DFT results

Q: What does DFT-r2SCAN give for Ca3Ni6Si2 (space group Im-3m)?
A: The bulk modulus is 105 GPa.